Simulation summary

In5Se6 (C2/m, no. 12), substitutional Cl on the Se site (site 2 of 2), 16.7% Cl doping by DFT (LDA) => density of states within about 0.4 eV of the Fermi energy 0.060 states/eV per atom
RuTaV2 (F-43m, no. 216) by DFT-r2SCAN => density of states within about 0.4 eV of the Fermi energy 0.748 states/eV per atom
CaY2Pd (P4/mmm), Sc substituting for Y, 1 in 16 by DFT-HSE06 => density of states within about 0.4 eV of the Fermi energy 0.746 states/eV per atom
C4HfSc2Ta (P2/m, no. 10) by AM05 => density of states within about 0.4 eV of the Fermi energy 0.322 states/eV per atom
Ni2W (P6/mmm, no. 191) by HISS => density of states within about 0.4 eV of the Fermi energy 0.580 states/eV per atom
Al3B2Ru4 (P4/mmm, no. 123), neutral Al vacancy defect (next to 2 Al, 4 B and 8 Ru), supercell of 36 atoms by DFT-HSE06 => density of states within about 0.4 eV of the Fermi energy 0.253 states/eV per atom
La2IrAu3Ga4 (P-4m2) by HISS => density of states within about 0.4 eV of the Fermi energy 0.403 states/eV per atom
Hf5Ir3 (P6_3/mcm, no. 193), substitutional Ti on the Hf site (8-fold site), substituted fraction x = 1/20 by DFT-HSE06 => density of states within about 0.4 eV of the Fermi energy 0.705 states/eV per atom
vacancy-ordered double perovskite potassium hexabromoosmate(IV), substitutional S on the Br site, 16.7% S doping by WC => density of states within about 0.4 eV of the Fermi energy 0.522 states/eV per atom
Ge3Ru4V (I4/mmm, no. 139), neutral vanadium on the Ru site, supercell of 32 atoms by r2SCAN+rVV10 => density of states within about 0.4 eV of the Fermi energy 0.368 states/eV per atom, spin polarisation of the electronic states near the Fermi level 32.83 %, net spin magnetic moment per cell 0.920 Bohr magnetons, largest atomic spin magnetic moment 0.748 Bohr magnetons
Fe2GeSi (P4/mmm, no. 123), substitutional Al on the Si site, substituted fraction x = 1/8 by DFT (LDA) (remark: doubtful: the average over energy may be far from the value at the Fermi level itself, and can even change the other way) => density of states within about 0.4 eV of the Fermi energy 0.405 states/eV per atom
Ca3Pt4Zn7 (P-1, no. 2), substitutional Cd on the Ca site (18-fold site), substituted fraction x = 1/6 by r2SCAN+SOC => density of states within about 0.4 eV of the Fermi energy 0.365 states/eV per atom
AuCaO6Pt2 (C2/m, no. 12), substitutional B on the O site (3-fold site), substituted fraction x = 1/18 by DFT-r2SCAN => density of states within about 0.4 eV of the Fermi energy 0.196 states/eV per atom
AlCu4La2Sn3 (P-4m2, no. 115) by DFT-r2SCAN => density of states within about 0.4 eV of the Fermi energy 0.374 states/eV per atom
As2B3InP2 (Amm2, no. 38) by PBEsol+D3(BJ) => density of states within about 0.4 eV of the Fermi energy 0.064 states/eV per atom
MgCo4Ga3 (R-3m), Ge substituting for Ga (8-fold site), 1 in 12 by DFT (LDA) => density of states within about 0.4 eV of the Fermi energy 0.528 states/eV per atom
Mg3Zr2 (R-3m) by TM => density of states within about 0.4 eV of the Fermi energy 0.771 states/eV per atom
Pd3V (Pm-3m, no. 221) by MS-B86bl (remark: not the ground state) => density of states within about 0.4 eV of the Fermi energy 0.891 states/eV per atom, spin polarisation of the electronic states near the Fermi level 59.65 %, largest atomic spin magnetic moment 1.458 Bohr magnetons
C5Nb4W2 (C2, no. 5), substitutional P on the C site (site 4 of 5), substituted fraction x = 1/15 by DFT-PBEsol => density of states within about 0.4 eV of the Fermi energy 0.430 states/eV per atom
hexagonal Ni3Sn, substitutional Zn on the Sn site, substituted fraction x = 1/6 by DFT (LDA) (remark: doubtful: the average over energy may be far from the value at the Fermi level itself, and can even change the other way) => density of states within about 0.4 eV of the Fermi energy 1.014 states/eV per atom
Pb2ZrNbO6 (R3m), Ga substituting for Pb (site 1 of 2), 1 in 8 by DFT-r2SCAN => density of states within about 0.4 eV of the Fermi energy 0.320 states/eV per atom
Fe3Pd5 (Cmmm), neutral Fe vacancy (next to 4 Fe and 8 Pd), 32-atom cell by SOGGA => density of states within about 0.4 eV of the Fermi energy 0.912 states/eV per atom, spin polarisation of the electronic states near the Fermi level -59.75 %, net spin magnetic moment per cell 41.39 Bohr magnetons, largest atomic spin magnetic moment 3.210 Bohr magnetons
SrPt4Ga2Al (R-3m), Ca substituting for Sr, 1 in 4 by DFT-r2SCAN => density of states within about 0.4 eV of the Fermi energy 0.345 states/eV per atom
C2SbSiTi4 (P-6m2, no. 187) by rev-vdW-DF2 => density of states within about 0.4 eV of the Fermi energy 0.545 states/eV per atom